compound	system	theory	remark	result
neutral Zr atom interacting with a neutral Pd atom in vacuum	lowest potential curve found, separated-atom asymptote set to zero	scalar-relativistic Hartree-Fock	not checked against measurements	E_int at R = 1.3 Å 46.16 eV; E_int at R = 1.4 Å 28.77 eV; E_int at R = 1.5 Å 17.75 eV; E_int at R = 1.6 Å 10.84 eV; E_int at R = 1.8 Å 3.840 eV; E_int at R = 2 Å 1.193 eV
an isolated pair of neutral C and Ba atoms	lowest electronic state found, relative to the separate atoms	scalar-relativistic ωB97M-V	not checked against measurements	E_int at R = 0.15 Å 10863.3 eV; E_int at R = 0.2 Å 6252.3 eV; E_int at R = 0.25 Å 3862.9 eV; E_int at R = 0.3 Å 2545.3 eV; E_int at R = 0.35 Å 1772.8 eV; E_int at R = 0.4 Å 1280.9 eV
neutral B atom interacting with a neutral K atom in vacuum	lowest potential curve found, separated-atom asymptote set to zero	scalar-relativistic CCSD(T)	not checked against measurements	E_int at R = 2.2 Å -0.176 eV
an isolated pair of neutral Cr and Lu atoms	lowest electronic state found, relative to the separate atoms	scalar-relativistic r2SCAN	not checked against measurements	E_int at R = 0.7 Å 629.4 eV; E_int at R = 0.8 Å 354.3 eV; E_int at R = 0.9 Å 203.4 eV; E_int at R = 1 Å 120.2 eV; E_int at R = 1.1 Å 72.79 eV; E_int at R = 1.2 Å 44.53 eV